Simulation summary

crystal & space group & case & method & remark & result \\
\hline
Ag₂GaAlO₄ & P3̄m1, no. 164 & - & GW (G0W0@PBEsol) & - & calculated direct band gap 3.665 eV \\
α-GeSe & Pnma & +0.75% uniaxial strain along [001] & rev-vdW-DF2 & - & electron effective mass m* 0.24 mₑ \\
WMoS₃Te & P3m1, no. 156 & (0001)-plane biaxial strain: -0.8% & PBE+D3(BJ) & - & calculated direct band gap 1.277 eV \\
rock-salt VC & - & - & DFT-PBEsol & - & bulk modulus 329 GPa \\
Y₃Sc₂BN₆ & P2/m, no. 10 & - & DFT-r2SCAN & - & volume 12.7 Å^3/atom \\
ScVSe₂Te₂ & P6̄m2, no. 187 & biaxially strained by +2% in the (0001) plane, cell otherwise fixed & DFT (LDA) & - & electronic density of states near the Fermi level (within about 0.2 eV) 0.590 states/eV per atom; spin polarization near the Fermi level -24.89 %; maximum local spin moment 1.050 Bohr magnetons \\
GeSi2N4 & P21/m & +1.5% biaxial strain in the (001) plane & DFT-PBEsol & - & maximum first-shell bond length around germanium 1.862 Å; perpendicular strain ε⊥ along the (001) normal -1.132 % \\
La4Y2O9 & C2/m & -0.75% biaxial strain in the (001) plane & DFT-PBE & - & calculated direct band gap 3.916 eV \\
MoNiSi₂ & P2₁, no. 4 & - & DFT-PBE & - & electronic density of states near the Fermi level (within about 0.2 eV) 0.395 states/eV per atom \\
Ga₆N₅As & R32, no. 155 & - & r2SCAN+rVV10 & - & volume 15.2 Å^3/atom \\
CoNiRhAl & I-4m2 & - & DFT-PBEsol & - & volumetric mass density 8.622 g/cc; average nearest-neighbor distance ⟨dNN⟩ 2.544 Å; a-axis lattice constant 3.689 Å; c-axis lattice parameter 7.007 Å; mean distance d_avg of the 12 nearest atoms from the Rh site 2.565 Å \\
FeCoNi₂ & Pmm2, no. 25 & - & DFT-r2SCAN & doubtful: it includes the strain energy of another functional's geometry & ΔEf -0.10 eV/atom \\
ScAgI₄ & P2/m, no. 10 & - & DFT (LDA) & doubtful & electron effective mass m* 0.94 mₑ \\
cubic BaRuO₃ & - & - & SevenNet-0 (machine-learned potential) & - & speed of sound (longitudinal, polycrystalline) 5.450 km/s; isotropic aggregate VS 2.743 km/s; elastic Debye temperature θD 385.1 K \\
K3VB2O6 & Pnnm & - & PBE+U & - & volume 13.3 Å^3/atom \\
Ga₂TeSe & R3̄m, no. 166 & (112̄0)-plane biaxial strain: -1% & PET-OMat-S (machine-learned potential) & - & strain energy per atom 0.968 meV/atom; average in-plane normal stress (+ tensile, − compressive) -0.662 GPa \\